{"compound": "intermetallic Zr₄AgZn", "space_group": "P4/mmm, tetragonal", "system": "(1 1 0) surface, 9.2 Å thick", "method": "HSE", "DOS within ~0.2 eV of EF [states/eV per atom]": 0.795}
{"compound": "La4CoSnBi", "space_group": "P21/m", "system": "neutral Sn vacancy, 28-atom cell", "method": "r²SCAN", "mean outward NN displacement Δr around the defect [Å]": 0.124, "greatest distance moved by any host atom [Å]": 0.215}
{"compound": "intermetallic Ba₄MgIn", "space_group": "P4/mmm, tetragonal", "system": "neutral antisite Mg on the Ba sublattice (Mg_Ba) (13-fold site), 24 atoms per supercell, pure elements as reference", "method": "r²SCAN+SOC", "defect formation energy [eV]": 0.9}
{"compound": "intermetallic BaMg₆Ag₄", "space_group": "P-6m2, hexagonal", "method": "LDA", "DOS within ~0.4 eV of EF [states/eV per atom]": 0.534}
{"compound": "Sc2PBi", "space_group": "R-3m", "system": "(11-20) surface, 3.8 Å film", "method": "HISS", "calculated smallest direct gap [eV]": 1.551}
{"compound": "intermetallic La₆Sc₃CoPt₅", "space_group": "C2/m, monoclinic", "system": "far configuration", "method": "r²SCAN", "minimum Co–Co separation [Å]": 5.327}
{"compound": "O₈P₂RbTa", "space_group": "C2/m, monoclinic", "system": "neutral interstitial Ta (Taᵢ), 36 atoms per supercell", "method": "r²SCAN", "net μ_spin per cell [Bohr magnetons]": 1}
{"compound": "Co2NiCu", "space_group": "P3m1", "system": "(11-20) surface, 4.9 Å film", "method": "EAM (force field)", "surface energy [J m-2]": 2.1}
{"compound": "orthorhombic MoO₃", "system": "Mo-site Au (Au_Mo), dopant: Au, 25%", "method": "HSEsol", "remark": "doubtful: the moment doesn't fit the electron count, so bands are partly filled on this k-mesh", "calculated gap between the highest occupied and lowest unoccupied levels [eV]": 0.000, "net μ_spin per cell [Bohr magnetons]": 1.5, "largest local spin magnetic moment μ_spin [Bohr magnetons]": 0.860}
{"compound": "cesium platinum telluride Cs₂Pt₃Te₄", "space_group": "Fmmm, orthorhombic", "method": "r²SCAN", "a-axis length [Å]": 7.035, "cell length b [Å]": 12.19, "c [Å]": 14.57, "crystal density [g cm⁻³]": 7.234, "average distance from each atom to its closest neighbor [Å]": 2.941, "minimum nearest-neighbour distance [Å]": 2.635}
{"compound": "intermetallic NbNi₄", "space_group": "Imma, orthorhombic", "method": "HSE12", "calculated band gap Eg [eV]": 0.0}
{"compound": "yttrium iridium silicide Y₂Ir₃Si₅", "space_group": "C2/c, monoclinic", "system": "Si-site Zn (Zn_Si) (site 3 of 3), 1/20 substitution", "method": "optPBE-vdW", "remark": "doubtful: it includes the strain energy of another functional's geometry", "substitutional energy [eV]": 0.9}
{"compound": "Ni3Ge2", "space_group": "R-3m", "system": "(0001) surface, 12.2 Å film", "method": "SevenNet-l3i5 (machine-learned potential)", "surface energy [J m-2]": 1.4}
{"compound": "WMoSTe3", "space_group": "Cm", "system": "As substituting for Te (site 1 of 3), 1 in 12", "method": "r²SCAN+rVV10", "a-axis length [Å]": 6.882, "cell length b [Å]": 27.32, "c [Å]": 3.440, "average bond length at the dopant site (3 nearest neighbors) [Å]": 2.551, "change in average atomic volume [%]": -2.222}
{"compound": "intermetallic BaCa₃Pd", "space_group": "I4mm, tetragonal", "method": "r²SCAN+D3(BJ)-ATM", "calculated gap between the highest occupied and lowest unoccupied levels [eV]": 0.000}
{"compound": "intermetallic HfNbAg", "space_group": "P4/nmm, tetragonal", "system": "(0 0 1) surface, 9.6 Å thick", "method": "LDA", "DOS within ~0.2 eV of EF [states/eV per atom]": 1.412}
{"compound": "AsSe₅Y₆", "space_group": "C2/m, monoclinic", "method": "HSEsol", "DOS within ~0.4 eV of EF [states/eV per atom]": 0.394}
{"compound": "HgISbTe", "space_group": "Cm, monoclinic", "system": "(0 1 0) surface, 10.6 Å thick", "method": "HISS", "EA [eV]": 3.9}
{"compound": "PtAgCu2", "space_group": "P4/mmm", "system": "(110) surface, 5.9 Å film", "method": "HISS", "remark": "doubtful", "DOS within ~0.2 eV of EF [states/eV per atom]": 0.253}
{"compound": "GaAl7As4Sb4", "space_group": "R3", "method": "r²SCAN", "calculated largest energy gap near the Fermi level [eV]": 0.405, "calculated gap between the highest occupied and lowest unoccupied levels [eV]": 0.405}
{"compound": "ZnO2", "space_group": "Pa-3", "system": "As substituting for Zn, 1 in 16", "method": "optB88-vdW", "net μ_spin per cell [Bohr magnetons]": 0.998, "largest local spin magnetic moment μ_spin [Bohr magnetons]": 0.053}
{"compound": "MgS₇TeZn₇", "space_group": "P1, triclinic", "system": "neutral Zn vacancy (V_Zn) (site 6 of 7), 32 atoms per supercell, pure elements as reference", "method": "PET-OMat-S (machine-learned potential)", "defect formation energy [eV]": 3.5}
{"compound": "francium manganese chloride Fr₂MnCl₄", "space_group": "I4/mmm, tetragonal", "system": "neutral Mn vacancy (V_Mn), 28 atoms per supercell, pure elements as reference", "method": "r²SCAN+rVV10", "defect formation energy [eV]": 4.1}
{"compound": "Pd2Cd", "space_group": "P-1", "method": "PET-OMat-S (machine-learned potential)", "volume per atom [Å³/atom]": 17}